| Compound | Space group | Case | Theory | Remark | Result |
|---|---|---|---|---|---|
| rhombohedral LaAlO3 | R-3c | interstitial Ar, with the pure elements as reservoirs | HSE06 | a lower state may be missing; not checked against measurements | formation energy with Fermi level in mid gap 10.52 eV; most stable charge with Fermi level in mid gap 0.00 e; formation energy with Fermi level at valence band top (charge +2) 5.70 eV; formation energy with Fermi level at valence band top (charge 0) 10.52 eV |
| Al3Sc | Pm-3m | Cu on Al's site at the coherent twin boundary on (111), a mirror twin | r2SCAN (VASP) | not checked against measurements; no larger than its uncertainty | change in the fault energy per 1% of sites (of the Al sites, estimated for a dilute random solution) 0.2 mJ/m² |